Computed values

1. Au4In3Sb (P2/c): LDA (remark: doubtful: it includes the strain energy of another functional's geometry) configurational energy (I4/mmm ordering taken as zero) -80.64 meV per atom